Crystal & Space group & System & Theory & Remark & Anisotropic component (A∥ − A_iso)/2 of the ⁹¹Zr hyperfine tensor [MHz] \\
\hline
m-ZrO2 & - & iridium at the zirconium position, charge +1, spin 1, about C1 symmetry, nucleus: Zr with 7 O at 2.04 to 2.27 Å, 3.21 Å from the atom with the most spin & HSE06 & hardly checked against measurements for such a metal; the ground state is unsure; the isotropic part lacks core polarization & -1.43 \\
HfZrO4 & Pc & hydrogen–lanthanum defect pair (H(i)–La(Hf)), polar orthorhombic phase, Hf and Zr in alternate (001) planes, charge +1, spin 1/2, about C1 symmetry, nucleus: Zr with 7 O at 2.01 to 2.35 Å, 2.11 Å from the atom with the most spin & r2SCAN on HSE06 geometries & a lower, rearranged state exists; the isotropic part lacks core polarization; in a test radical the isotropic part was over 25% off the all-electron value & 0.76 \\